DFT results

| Compound | Space group | Theory | Average volume per atom [Å^3/atom] |
|---|---|---|---|
| Au₂NaK₂CsAs₂ | Pm, no. 6 | r²SCAN | 30.2 |